Computed values

| formula | system | functional | result | experimental value |
|---|---|---|---|---|
| rutile MgF2 | substitutional silver impurity at the magnesium site (AgMg), (001)-oriented, in-plane biaxial strain of +1.5%, 1 of 8 sites doped | PBE | cell parameter a 4.754 Å; c-axis lattice parameter 3.150 Å; average distance from the dopant site to its 6 nearest neighbors 2.221 Å; atomic volume change ΔΩ/Ω0 3.026 % | - |
| cubic AlAs | - | PBE | cell parameter a 5.733 Å; D_calc 3.593 g cm⁻³; average distance from each atom to its closest neighbor 2.482 Å; average distance from Al to its 4 nearest neighbors 2.482 Å | a = 5.662 Å (cubic), density = 3.7 g/cm³ |